Calculated properties

Fe3MnSi4 (R3, rhombohedral), -0.8% isotropic strain within the (0001) plane by r2SCAN meta-GGA → density of electronic states g(E) within roughly 0.2 eV on either side of the Fermi level 0.554 states/eV per atom, spin polarization around the Fermi energy -76.92 %, largest local magnetic moment (spin contribution) 2.031 μB
Pd4Sr2As3Sb (P-4m2, tetragonal) by r2SCAN meta-GGA → density of electronic states g(E) within roughly 0.2 eV on either side of the Fermi level 0.479 states/eV per atom
Au6MnHf (C2/m, monoclinic) by OFR2 → density of electronic states g(E) within roughly 0.2 eV on either side of the Fermi level 0.379 states/eV per atom, spin polarization around the Fermi energy -11.05 %, largest local magnetic moment (spin contribution) 4.121 μB
ZnMnSrAs (P4/nmm, tetragonal), same cell size and shape as SrMnZnP by DFT (PBEsol) → density of electronic states g(E) within roughly 0.2 eV on either side of the Fermi level 0.532 states/eV per atom, spin polarization around the Fermi energy 3.28 %, largest local magnetic moment (spin contribution) 1.744 μB
LaSiBi2 (P4/mmm, tetragonal) by HSE06 hybrid DFT (remark: doubtful) → density of electronic states g(E) within roughly 0.2 eV on either side of the Fermi level 0.470 states/eV per atom, ⟨v_F⟩ 8.059 10⁵ m/s
Ge9Sn (I-4, tetragonal), (001) in-plane biaxial strain of +1.6%, no out-of-plane cell relaxation by DFT (PBEsol) → density of electronic states g(E) within roughly 0.2 eV on either side of the Fermi level 0.027 states/eV per atom, ΔE vs. the undeformed cell 5.348 meV per atom, mean in-plane stress σ_∥ (positive = tensile) 2.223 GPa
Ru4NbTa3 (I4/mmm, tetragonal), -0.8% uniaxial strain parallel to [110] by r2SCAN meta-GGA → density of electronic states g(E) within roughly 0.2 eV on either side of the Fermi level 0.757 states/eV per atom, ΔE vs. the undeformed cell 1.175 meV per atom, longitudinal stress in uniaxial tension (+) or compression (−) -2.927 GPa
AlCuCoRu (P4mm, tetragonal), under +3% shear between [001] and [110] by MVS → density of electronic states g(E) within roughly 0.2 eV on either side of the Fermi level 0.849 states/eV per atom, ⟨v_F⟩ 3.149 10⁵ m/s, spin polarization around the Fermi energy -69.61 %, largest local magnetic moment (spin contribution) 1.465 μB
Co5RuW2 (Amm2, orthorhombic) by r2SCAN meta-GGA → density of electronic states g(E) within roughly 0.2 eV on either side of the Fermi level 0.847 states/eV per atom
Rh2CaO6 (P-31m, trigonal) by PBEsol+SOC → density of electronic states g(E) within roughly 0.2 eV on either side of the Fermi level 0.847 states/eV per atom, largest local magnetic moment (spin contribution) 0.570 μB, largest absolute orbital contribution to an atom's magnetic moment 0.009 μB
GaMn4C2As (P-6m2, hexagonal), pressurized to 1.5 GPa by DFT (PBEsol) → density of electronic states g(E) within roughly 0.2 eV on either side of the Fermi level 0.582 states/eV per atom, spin polarization around the Fermi energy -24.13 %, largest local magnetic moment (spin contribution) 1.740 μB
Fe2CuIO6 (R3, rhombohedral), same cell size and shape as CuNi2IO6 by DFT (PBEsol) → density of electronic states g(E) within roughly 0.2 eV on either side of the Fermi level 0.532 states/eV per atom, spin polarization around the Fermi energy -92.25 %, largest local magnetic moment (spin contribution) 3.446 μB